Computed values

Formula, Symmetry, Method, Result, lab value
Mg3MoO6, "R3, No. 146", r2SCAN, calculated density 4.22 g cm⁻³; energy relative to the most stable decomposition products 43 meV/atom; E_coh 5.42 eV per atom, -
spinel CuCr2Se4, -, r2SCAN, calculated density 5.75 g cm⁻³; energy relative to the most stable decomposition products -39 meV/atom; E_coh 3.71 eV per atom; density of states at the Fermi level 0.34 per eV per atom, "density = 5.818 g/cm³ (spinel, ceramic, X-ray density)"
covellite copper monosulfide, -, r2SCAN, calculated density 4.74 g cm⁻³; energy relative to the most stable decomposition products 8 meV/atom; E_coh 3.70 eV per atom; density of states at the Fermi level 0.28 per eV per atom, "density = 4.6 g/cm³ (covellite), cohesive energy = 668 kJ/mol (heats of formation)"
LaSF, P4/nmm, r2SCAN, calculated density 5.50 g cm⁻³; energy relative to the most stable decomposition products -42 meV/atom; E_coh 6.05 eV per atom, "density = 5.581 g/cm³ (tetragonal PbFCl type, X-ray density)"
Y2O2(O2), C2/m, r2SCAN, calculated density 5.19 g cm⁻³; energy relative to the most stable decomposition products 3 meV/atom; E_coh 6.48 eV per atom, -
Lu17MnAl6O36, "P1, No. 1", r2SCAN, calculated density 8.51 g cm⁻³; energy relative to the most stable decomposition products 50 meV/atom; E_coh 6.96 eV per atom, -
La6MoO12, "R-3, No. 148", r²SCAN+rVV10, calculated density 6.19 g cm⁻³; energy relative to the most stable decomposition products 11 meV/atom; E_coh 6.93 eV per atom, -
HfNiRh2, "P4/mmm, No. 123", r2SCAN, calculated density 12.83 g cm⁻³; energy relative to the most stable decomposition products 1 meV/atom; density of states at the Fermi level 0.75 per eV per atom, -